Calculated properties

| compound | system | theory | remark | result |
|---|---|---|---|---|
| gas-phase reaction CoCp(CO) + Si(OH)3(Si(OH)3) → Co(Si(OH)3)2Cp(CO) | second reactant: a molecular model of an oxygen vacancy, which is an Si-Si bond; surface modeled: silica | r2SCAN-D4 on a saddle from the learned potential OrbMol-v2 | not checked against measurements; DFT didn't confirm this saddle | ZPE-uncorrected energy of TS 2 of 2 relative to separated reactants, triplet path -42.9 kJ mol⁻¹ |
| gas-phase protolysis MoHCp(CO)3 + HI → MoCpI(CO)3 + H2 | - | r2SCAN-D4 on a saddle from the learned potential OrbMol-v2 | not checked against measurements; DFT didn't confirm this saddle | singlet transition-state energy without ZPE relative to the free reactants 118.2 kJ mol⁻¹ |
| gas-phase oxidative addition of CH₃OH to CoCl₂ to form CoH(CH₃O)Cl₂ | - | ωB97M-V on a saddle from the learned potential OrbMol-v2 | not checked against measurements; DFT didn't confirm this saddle | transition-state electronic energy relative to the separated reactants (quartet path) 243.1 kJ/mol |
| protolysis reaction RhF₆(g) + (CH₃)₂NNH₂(g) → Rh(CH₃N(CH₃)NH)F₅(g) + HF(g) | - | PW6B95-D3(BJ) on a saddle from the learned potential OrbMol-v2 | not checked against measurements; DFT didn't confirm this saddle | transition-state electronic energy relative to the separated reactants (quartet path) -225.3 kJ/mol |
| the gas-phase protolysis MoHCp(CO)3 + CH3OH → Mo(CH3O)Cp(CO)3 + H2 | - | r2SCAN-D4 on a saddle from the learned potential OrbMol-v2 | not checked against measurements; DFT didn't confirm this saddle | singlet transition-state energy without ZPE relative to the free reactants 203.4 kJ mol⁻¹ |
| the gas-phase silylation CrO2Cl2 + SiH2Cl2 → CrO2(SiHCl2)Cl + HCl | - | r2SCAN-D4 on a saddle from the learned potential OrbMol-v2 | not checked against measurements; DFT didn't confirm this saddle | singlet transition-state energy without ZPE relative to the free reactants 129.7 kJ mol⁻¹ |
| the gas-phase oxidative addition Ru(Me-amd)2(CO) + CH4 → RuH(Me-amd)2(CH3)(CO) | Me-amd: N,N'-dimethylacetamidinate | PW6B95-D3(BJ) on a saddle from the learned potential OrbMol-v2 | not checked against measurements; DFT didn't confirm this saddle | transition-state energy without ZPE or thermal corrections vs. the free reactants (singlet route, step 1 of 2) 17.7 kJ mol⁻¹ |